{"formula": "CaInSn4", "sg": "Immm, orthorhombic", "xc": "MACE-MPA-0 (machine-learned potential)", "remark": "doubtful: it relaxed to a cell whose proportions differ from the given one's by over 8%", "lowest zone-center optical phonon frequency (negative if imaginary) [cm⁻¹]": 44.17}
{"formula": "C28H16N2", "sg": "C2/c", "case": "at 1.5 GPa", "xc": "PET-MAD-S 1.6+D3(BJ) (machine-learned potential)", "remark": "doubtful: it relaxed to a cell whose proportions differ from the given one's by over 8%", "lowest zone-center optical phonon frequency (negative if imaginary) [cm⁻¹]": 28.76}
{"formula": "Ba3GeO", "sg": "Pm-3m, cubic", "xc": "DFT-LDA", "lowest zone-center optical phonon frequency (negative if imaginary) [cm⁻¹]": 14.42}
{"formula": "Ir5Ni2Si2Ge2", "sg": "P3m1", "xc": "MACE-MPA-0 (machine-learned potential)", "lowest zone-center optical phonon frequency (negative if imaginary) [cm⁻¹]": 35.90}
{"formula": "cubic NaTaO3", "sg": "Pm-3m, cubic", "xc": "DFT (PBEsol)", "lowest zone-center optical phonon frequency (negative if imaginary) [cm⁻¹]": -41.95, "average high-frequency dielectric constant": 5.277, "n_avg (long-wavelength limit, mean over directions)": 2.297, "ne − no": 0.000}
{"formula": "KBiRu2O6", "sg": "P4/mmm, tetragonal", "xc": "DFT (PBEsol)", "lowest zone-center optical phonon frequency (negative if imaginary) [cm⁻¹]": -49.30}
{"formula": "SrHgSn2", "sg": "Cmcm", "xc": "PET-MAD-S 1.6 (machine-learned potential)", "lowest zone-center optical phonon frequency (negative if imaginary) [cm⁻¹]": -32.99}
{"formula": "Pt4TiSSe9", "sg": "P3m1, trigonal", "xc": "rVV10", "lowest zone-center optical phonon frequency (negative if imaginary) [cm⁻¹]": 16.88}